DFT results

Ge₃SbTe₆ in P2₁/m was studied in r²SCAN+D4, where its ρ equals 6.01 g/cm^3, its energy above the convex hull of competing phases equals 102 meV atom⁻¹ and its total density of states (TDOS) at EF equals 0.24 per eV per atom.
Within DFT (r2SCAN), a (10-17) slab of hematite (ferric oxide) is found to have an E_surf of 1.42 J/m2. When Fe2O3 (R-3c) is measured, the mean surface energy is 1.35 J/m² (300 K).
Within DFT (r2SCAN), C₂Hf₂Ti in C2/m is found to have a shear modulus G of 132 GPa and a Young modulus of 321 GPa.
YSb3S6 in P21/m was studied in r²SCAN+rVV10, where its theoretical energy gap equals 1.20 eV.
Ba₂CoH₆ in Fm-3m was studied in DFT (r2SCAN), where its site magnetic moment (max.) equals 0.47 μB, its μ_0M_s equals 0.00 T, its unsigned degree of spin polarisation at EF equals 0.00 % and its energy of the lowest non-ferromagnetic order relative to the ferromagnetic state equals -26 meV per magnetic atom.
Within r²SCAN+rVV10, Ca₅H₂O₆ in P-3m1 is found to have a cell volume per atom of 12.6 A^3/atom.
Within DFT-PBEsol, GaO₃Sn in P-31m is found to have a ρ of 5.33 g/cm^3.
cobalt triphosphide (CoP₃) in Im-3 was studied in DFT (r2SCAN), where its net magnetization equals 0.00 μB/atom.
RbNaS in P4/nmm was studied in AFQMC on cohesion (against r²SCAN+rVV10), where its AFQMC correction to the cohesive energy equals -0.06 eV/atom.
BCo₆Si₂ in P-62m was studied in DFT (r2SCAN), where its shear modulus G equals 100 GPa and its Young modulus equals 263 GPa.
Fe₂H₆La in P6/mmm was studied in DFT (r2SCAN), where its theoretical energy gap equals 0.00 eV.
Na6TeO6 in P21/c was studied in DFT (r2SCAN), where its B0 equals 72 GPa.